DFT (PBE) gives Pd substituting for Ni (site 4 of 4) in Co3Ni4Cu (P3m1) (25% Pd) an electronic DOS in a window of about ±0.4 eV centered on the Fermi energy of 1.082 states/eV per atom, a spin polarization near the Fermi level of -67.46 %, a net spin magnetic moment per cell of 7.415 μ_B and a highest spin moment of any atom of 1.870 μ_B. DFT (PBEsol) predicts that bcc elemental magnesium has an electronic DOS in a window of about ±0.4 eV centered on the Fermi energy of 0.451 states/eV per atom, a single-crystal elastic constant C11 of 36.88 GPa, a single-crystal elastic constant C12 of 37.41 GPa and a single-crystal elastic constant C44 of 40.37 GPa. PBE+D3(BJ) gives a sheet of ScSbSeTe2 (R3m) (3 layers) a cleavage energy Ecl of 0.8 J/m^2. In the lab, Si3N4 (amorphous) shows an electron affinity of 2 eV. PBE+D3(BJ) predicts that beta-trisilicon tetranitride (0001) (film thickness 7.3 Å) has a conduction band minimum below the vacuum level of 4.0 eV. DFT (PBE) predicts that HgCd4SSe4 (11-20) (R3m) (film thickness 6.4 Å) (remark: doubtful: it includes the strain energy of another functional's geometry) has a surface energy σ of 0.3 J/m^2. DFT (PBEsol) predicts that SiGeO4 (C2221) has a ΔH_mix relative to SiO2 (P41212) and GeO2 (P41212) of 14.33 meV atom⁻¹. DFT (PBE) predicts that the (100) face of hafnium zirconate (HfZrO4) (Cmmm) (film thickness 10.2 Å) has an ionization potential of 7.1 eV. HSE06@PBE gives SnSi5 (100) (I-4m2) (5.9 Å thick hydrogen-passivated film) a calculated E_gap of 1.7 eV.